Computed values

Compound, Symmetry, Case, Method, Remark, Result
amorphous In2O3, -, "O atom (bonded to 4 In; 3.10 Å from the defect) at interstitial H (charge -1; as a hydroxyl; nearest metals In at 2.4 Å, In at 2.6 Å, In at 2.6 Å, In at 2.9 Å and In at 2.9 Å)", DFT (r2SCAN), "such values missed their lab check; a learned potential made the glass; it may ionize in a larger cell; metals trap two of the electrons, and in HSE06 such forms are almost never as stable as charge +1; includes a lasting rearrangement of the glass; the sign means little, as η is near 1", nuclear quadrupole coupling constant C_Q of ¹⁷O 1.58 MHz; η_Q 0.93
hexagonal La2O3, P-3m1, "Hf on La's site next to Sr on La's site, charge 0, on the O site with 4 La at 2.37 to 2.45 Å", DFT (r2SCAN), -, net atomic charge from Bader analysis for one La atom 5.1 Å from the center of the defect 2.09 e; net atomic charge from Bader analysis for one O atom 5.2 Å from the center of the defect -1.38 e; net atomic charge from Bader analysis for one La atom 5.5 Å from the center of the defect 2.09 e
boron nitride, No. 216, "Ni incorporated on the B sublattice, charge 0, spin 3/2, about Td symmetry, nucleus: B with 4 N at 1.53 to 1.58 Å, 2.6 Å from the atom with the most spin, mean of 12 alike", r2SCAN on HSE06 geometries, in a test radical the isotropic part was over 25% off the all-electron value, isotropic ¹¹B hyperfine coupling constant -1.79 MHz; b(¹¹B) (A∥ = a + 2b) 1.07 MHz
Ni, Fm-3m, "(3 -1 1) surface, unreconstructed, vicinal to (100)", LDA on rescaled PBEsol geometries, not checked against measurements, work function 5.11 eV
OSG (SiCOH) with one methyl group per three Si atoms (modeled as Si30C10O55H30), -, "reaction Si-CH3 + H2S → Si-SH + CH4 of one molecule with one Si-CH3 bond, at one 1.83 Å bond picked as typical, with the attacked Si bonded to 3 O and 1 C, and the leaving C to 3 H and 1 Si at angles of 110°, 111° and 112° to the bond", r2SCAN+rVV10, the glass is a bond-switching model, "zero-point vibrational energy correction for the pre-reactive complex with respect to the separated molecule and glass 0.04 eV; zero-point energy (ZPE) contribution to the transition state energy, referenced to the isolated molecule and the empty glass 0.02 eV; ZPVE correction to the reaction energy (free molecule and guest-free glass as reactants, by-product released to the gas phase) 0.07 eV"
low quartz (silica), -, "C incorporated on the O sublattice complexed with P incorporated on the Si sublattice, net spin 1 μB at charge 0 and 0 μB at charge -1", DFT (r2SCAN), this method missed its lab check, acceptor ionization energy (-/0) 4.20 eV; (-/0) acceptor level below the conduction band 2.41 eV
polar orthorhombic (Pca21) Hf0.5Zr0.5O2 with Gd on 12.5% of the cation sites and compensating vacancies on 3.12% of the O sites, -, "clamped to the polar phase's (001) plane at -2% biaxial strain, in its own lowest orientation, one quasi-random Hf14Zr14Gd4O62 cell", HSE06 on r2SCAN+rVV10 geometries, not checked against measurements; 4f levels left out, calculated VBM–CBM gap (counting any defect levels) 5.31 eV
germanium, -, "Al at a substitutional site complexed with a F interstitial, at the measured lattice, charge 0, C1 but nearly Cs symmetry, local vibrational mode: the 3rd highest of 4, an asymmetric Ge-Al-Ge stretch", DFT (PBEsol), the cell may be too small, harmonic frequency calculated in the 64-atom host supercell with one k-point 385 cm⁻¹